| Compound | Space group | System | Functional | Remark | ΔEf [eV per atom] | expt. |
|---|---|---|---|---|---|---|
| Fe4Mn | I4/mmm, no. 139 | - | PET-OMat-S (machine-learned potential) | - | 0.1 | - |
| Li2Na2OTe | R-3m, no. 166 | - | DFT-PBE | - | -0.9 | - |
| ordered Hf0.5Zr0.5GeO4 | P2, no. 3 | - | MACE-MPA-0 (machine-learned potential) | - | -2.6 | - |
| SrCaHfZrO6 | F-43m | - | revTPSS | doubtful: it includes the strain energy of another functional's geometry | -3.3 | - |
| SrGeTeS6 | P-31c, no. 163 | - | PET-OMAD-S (machine-learned potential) | - | -0.4 | - |
| CoSrCO2 | P4/mmm, no. 123 | - | DFT-PBEsol | - | -0.7 | - |
| Ga8Ag3Gd2Tm | Immm, no. 71 | - | PBE+U | - | -0.4 | - |
| NbMo2ZrN4 | Cmmm, no. 65 | - | DFT-PBE | - | -0.8 | - |
| Ga2Pt | I4/mcm, no. 140 | - | DFT-PBE | - | -0.5 | - |
| LaRhSn3 | I4mm | - | rev-vdW-DF2 | - | -0.5 | - |
| InAu | R-3m, no. 166 | - | DFT-PBEsol | - | -0.1 | InAu (phase not stated): formation enthalpy = -10.8 kcal/mol, or -0.234 eV/atom (298.15 K) |
| PbCu2NP | P4/mmm, no. 123 | - | DFT-PBE | - | 0.5 | - |
| RhFeSi | Pnma, no. 62 | - | DFT-PBE | - | -0.5 | - |
| Sn2GeSi5 | Cmm2 | - | TPSS | doubtful: it includes the strain energy of another functional's geometry | 0.1 | - |
| L10 FeNi | - | started as P4/mmm | DFT-PBE | - | -0.1 | - |
| CaSeO4 | Cmcm | - | DFT (r2SCAN) | - | -1.8 | CaSeO4 (phase not stated): formation enthalpy = -1112.1 kJ/mol (powder, 298 K, solution calorimetry) |
| Mo2WZrS8 | Pmm2, no. 25 | - | PBE+D3(BJ) | - | -1.0 | - |
| ZnSiN2 (zinc silicon nitride) | R3m, no. 160 | - | PET-MAD-S 1.6+D3(BJ) (machine-learned potential) | - | -0.7 | - |
| ordered Sn0.5Si0.5O2 | P21, no. 4 | - | PW91 | doubtful: it includes the strain energy of another functional's geometry | -2.0 | - |
| Ni3GeSi | Cmcm, no. 63 | - | PET-OMat-S (machine-learned potential) | - | -0.4 | - |
| SnSb | F-43m | - | SCAN | - | 0.3 | - |
| CuNiCo | Imm2, no. 44 | - | DFT-PBE | doubtful: it includes the strain energy of another functional's geometry | 0.1 | - |
| Al2Sc2YN5 | R-3m, no. 166 | - | PET-OMat-S (machine-learned potential) | - | -1.5 | - |
| In3PSb2 | P3m1, no. 156 | - | DFT-PBEsol | - | -0.1 | - |
| MgZr4GeC2 | P-6m2, no. 187 | - | PET-MAD-S 1.6 (machine-learned potential) | - | -0.8 | - |
| ordered Hf0.75Zr0.25Mo2 | R3m, no. 160 | - | DFT-PBEsol | - | -0.2 | - |
| AgCuS | Cmcm | - | rSCAN | doubtful: it includes the strain energy of another functional's geometry | -0.2 | - |
| BiPbSbTe4 | I-4m2, no. 119 | - | MACE-MPA-0 (machine-learned potential) | - | -0.2 | - |
| Ni2CoFe | I-4m2, no. 119 | - | DFT-PBEsol | doubtful: it includes the strain energy of another functional's geometry | 0.0 | - |
| Al3TiO6 | R3, no. 146 | - | DFT-PBEsol | - | -3.0 | - |
| FeCo | Cmmm, no. 65 | - | AM05 | doubtful: it includes the strain energy of another functional's geometry | 0.0 | - |
| In2NP | P-4m2, no. 115 | - | revPBE | - | 0.0 | - |